Task: estimate the SG4 result for a Ge-on-Si substitution (GeSi) in YMo2Si2C (P4/mmm) (on 1 of 16 sublattice sites) (remark: doubtful: it includes the strain energy of another functional's geometry).
Answer: ΔE_sub 0.33 eV

Task: estimate the SevenNet-l3i5 (machine-learned potential) result for Al substituting for Bi in rhombohedral Bi (R-3m) (1 in 32).
Answer: ΔE_sub 0.68 eV

Task: estimate the AM05 result for Ta substituting for W in WAl3 (Pmm2) (1 in 8) (remark: doubtful: it includes the strain energy of another functional's geometry).
Answer: ΔE_sub -0.38 eV

Q: What does SevenNet-l3i5 (machine-learned potential) give for a Ni-on-Pd substitution (NiPd) in Y2Pd2In (P4/mbm) (on 1 of 12 sublattice sites)?
A: The ΔE_sub is 0.93 eV.

Task: estimate the DFT (r2SCAN) result for a Cd-on-Y substitution (CdY) in SrYF5 (C2/c) (on 1 of 4 sublattice sites).
Answer: ΔE_sub 11.18 eV

Task: estimate the DFT (r2SCAN) result for a Cl-on-S substitution (ClS) (site 4 of 6) in Sn2S3Se (P3m1) (on 1 of 18 sublattice sites) (remark: doubtful: it includes the strain energy of another functional's geometry).
Answer: ΔE_sub -0.13 eV

Task: estimate the r²SCAN+rVV10 result for a Zn-on-Mg substitution (ZnMg) (10-fold site) in Mg4AuSn (R-3m) (on 1 of 16 sublattice sites).
Answer: ΔE_sub 0.50 eV

Q: What does r²SCAN+SOC give for an Al-on-Ge substitution (AlGe) in Sc2GeTe4 (C2/m) (on 1 of 5 sublattice sites) (remark: doubtful: it includes the strain energy of another functional's geometry)?
A: The ΔE_sub is -0.29 eV.

Task: estimate the DFT (PBEsol) result for Mn substituting for Si in C40 CrSi2 (P6222) (1 in 18) (remark: doubtful).
Answer: ΔE_sub 1.33 eV

Task: estimate the DFT (PBEsol) result for a N-on-As substitution (NAs) (site 2 of 3) in In8As7Sb (R3) (on 1 of 14 sublattice sites).
Answer: ΔE_sub 1.20 eV

Task: estimate the DFT (r2SCAN) result for Hf substituting for Zr (13-fold site) in Zr5Ru (C2/m) (1 in 30).
Answer: ΔE_sub -0.01 eV

Q: What does DFT (PBEsol) give for Ag substituting for Cu in YbCuSb (P63/mmc) (1 in 8)?
A: The ΔE_sub is 0.14 eV.